Computed values

Task: estimate the HSE result for CdHg3Zn2S6 (P3m1).
Answer: computed band gap Eg 1.23 eV

Task: estimate the GGA-PBE result for CrW3O12 (Pmm2, no. 25) (remark: doubtful: it includes the strain energy of another functional's geometry).
Answer: E_form -1.90 eV per atom